Task: estimate the HSE06 result for Cu3Se2Cl2 (P2/m).
Answer: calculated band gap 0.00 eV

Q: What does r²SCAN give for Sc4C2AsS (P-6m2)?
A: The g(E$_F$) is 0.12 per eV per atom.

Task: estimate the r²SCAN+U result for Li3VCl6 (C2).
Answer: onset of opposite-spin states below the top of the valence band 0.92 eV and spin splitting between the conduction band edges 1.24 eV

As measured, PtSb2 (phase not stated) has a Debye temperature of 280 K (single crystal, 100 K, calorimetric, approximate, heat capacity).
Task: estimate the r²SCAN result for orthorhombic platinum diantimonide (PtSb$_2$) (No. 58) (remark: metallic, and in good metals electrons carry most of the heat).
Answer: bulk-to-shear modulus ratio 1.91, longitudinal wave velocity 4.32 km/s, sound velocity v$_T$ (shear mode) 2.40 km/s, v$_m$ 2.67 km/s, Debye characteristic temperature 277 K and κ$_{ph}$,min 0.61 W/m·K